Computed values

Within r²SCAN, Ga₂Nd (P6/mmm) is found to have a resistivity times mean free path along worst axis of 19.1 ×10⁻¹⁶ Ω m².
Within r²SCAN, Sc4In3 (R-3) is found to have a mean Bader charge (Sc) of 1.27 e and a mean Bader charge (In) of -1.70 e.
ordered MgW₀.₅Mo₀.₅N₂ (P6̄m2) was studied in r²SCAN, where its distance to the next valence band equals 0.76 eV.
AuPd₅Fe₄ (P4/mmm) was studied in r²SCAN, where its states at the Fermi level per eV per atom of its element (Fe 3d) equals 0.91, its states at the Fermi level per eV per atom of its element (Pd 4d) equals 0.26 and its states at the Fermi level per eV per atom of its element (Au 5d) equals 0.13.